At the DFT (r2SCAN) level, Al on Ga's site next to Si on Ga's site in wurtzite GaN in P63mc (charge +1) (remark: such values missed their lab check, which had only other elements) shows a ΔEB(Ga 2p) relative to the perfect crystal (initial state, mean of 2 atoms 2.7 Å from the defect centre) of 0.54 eV, a ΔEB(Ga 2p) relative to the perfect crystal (initial state, mean of 2 atoms 2.8 Å from the defect centre) of 0.54 eV, a Ga 2p XPS binding energy shift from the pristine host (initial-state approximation, one atom 3.5 Å away from the defect center) of 0.51 eV and a ΔEB(Ga 2p) relative to the perfect crystal (initial state, mean of 2 atoms 4.2 Å from the defect centre) of 0.28 eV.